| compound | space group | system | functional | CQ(⁶⁹Ga) [MHz] | atomic spin population (Voronoi partitioning) [electrons] |
|---|---|---|---|---|---|
| beta-Ga2O3 | C2/m | Li on Ga's site next to N on O's site, charge +1, spin 1, on the Ga site with 4 O at a mean 1.84 Å and the O site with 3 Ga at a mean 1.91 Å, about C1 symmetry, nucleus: Ga with 4 O at 1.80 to 1.99 Å, 2.74 Å from the atom with the most spin | DD-PBE0 on HSE06 geometries | 60.2 | 0.025 |